First-principles data

| Compound | Space group | Method | Remark | Mean electronic relative permittivity | Long-wavelength refractive index (mean over directions) |
|---|---|---|---|---|---|
| Cs2AgCl7 | I4/mmm | r²SCAN | doubtful | 4.791 | 2.189 |